First-principles data

| Compound | System | Theory | E_surf [J/m^2] |
|---|---|---|---|
| K2NiF4-type distrontium ruthenate(001) surface | 19.0 Å thick film | r²SCAN | 0.80 |